With r2SCAN+rVV10, we obtain for tetragonal AgLaMg4 (space group No. 123) a theoretical band gap of 0.0 eV.

Calculations on orthorhombic CaSr5As4P2 (space group No. 38) with PBEsol yield a formation energy of -1.1 eV/atom.